{"compound": "Sn₄PtS₈Se₂", "space_group": "Cm, #8", "system": "freestanding sheet, N = 2 layers", "method": "rVV10", "remark": "doubtful: the reference from which the result counts may be unsound", "VBM depth below vacuum [eV]": 6.28}